First-principles data

formula & system & theory & remark & ¹⁷O quadrupolar coupling constant C_Q [MHz] \\
\hline
amorphous InGaZnO4 (cooled at 270 K/ps) & O atom (bonded to 2 Ga and 1 Zn; to 1 In, 1 Ga and 1 Zn without the defect; 3.92 Å from the defect) at an O vacancy holding one H (charge +1; as H on metal; the missing O was bonded to 1 In, 1 Ga and 2 Zn; nearest metals Zn at 1.6 Å, In at 2.2 Å, Zn at 2.6 Å, Ga at 3.1 Å and In at 3.4 Å) & LAK on r2SCAN geometries & such values missed their lab check; a learned potential made the glass; includes a lasting rearrangement of the glass & 4.48 \\